First-principles data

MS2 gives LiAu₃ (Pm-3m) a mean Fermi velocity ⟨vF⟩ of 8.186 10⁵ m/s.
DFT-PBEsol gives CoCu (P-3m1) a cell volume per atom of 10.9 Å³/atom.
Experiment gives In (phase not stated) a density of 7.28 g/cm³ (4.2 K). DFT (LDA) predicts that In (Fm-3m) has an a-axis length of 4.606 Å, a mass density of 7.806 g/cm3, a mean nearest-neighbour (NN) spacing of 3.257 Å and a minimum interatomic distance of 3.257 Å.
r2SCAN+D3(BJ) gives Bi3SbS2TeSe3 (Cm) an average interlayer spacing of 9.724 Å.
HSEsol predicts that the (110) surface plane of CdSiBi₂ (I-42d) (slab thickness = 11.5 Å) has a VBM depth below vacuum of 4.60 eV.
CHGNet 0.3.0 (machine-learned potential) predicts that Hf2S3O (P21) has a cell volume per atom of 19.1 Å³/atom.
DFT-PBE predicts that the (110) surface plane of FeSbO₄ (I4₁md) (slab thickness = 7.1 Å) has a maximum local spin moment of 2.596 μB.
Experimentally, bulk GaAs (ZnS type, F-43m) has a band gap of 1.35 eV (298 K). vdW-DF-C09 gives the (110) surface of zinc-blende GaAs (F-43m) (12.1 Å film) a theoretical minimum direct band gap of 0.958 eV.
PBE+D3(BJ) gives WAsBr (Pm) an a-axis length of 6.034 Å, a lattice parameter b of 3.258 Å, a lattice parameter c of 12.39 Å, a mass density of 9.241 g/cm3, a mean nearest-neighbour (NN) spacing of 2.585 Å and a conventional unit-cell parameter β of 91.64 °.
DFT-PBEsol gives the point defect Va_{Se}⁰ (site 6 of 6) in CdHgSe₂ (P1) (24 atoms per supercell) an average outward relaxation of the first-neighbor shell around the defect of -0.189 Å and a maximum change in position of a host atom of 1.685 Å.
optB88-vdW predicts that the (11-20) surface of Al2CO (P-6m2) (8.6 Å film) (remark: doubtful: it includes the strain energy of another functional's geometry) has a surface formation energy of 1.43 J m⁻².
PET-MAD-S 1.6 (machine-learned potential) gives the (100) surface plane of NaAlGe (P4/nmm) (slab thickness = 10.5 Å) a surface formation energy of 0.63 J m⁻².
PW91 predicts that InGaAsP (I2₁2₁2₁) has a theoretical energy gap of 0.41 eV.
Measurements on Cu (Fm-3m) find a vacancy formation energy of 1.31 eV (monovacancy formation enthalpy, two-state trapping model fit, positron annihilation Doppler broadening). DFT-PBEsol gives the point defect Va_{Cu}⁰ in fcc Cu (27-site supercell, all Δμ = 0 relative to the elemental phases) a formation energy of 1.26 eV.
SevenNet-0 (machine-learned potential) predicts that the point defect Zn_{Ag} in Li₂AgP (P6₃/mmc) (substituted fraction x = 1/6) has a ΔE_sub of -0.17 eV.
DFT-PBEsol predicts that the (11-20) surface plane of Si₂CGe (P3m1) (slab thickness = 5.1 Å) has an electron work function of 5.00 eV.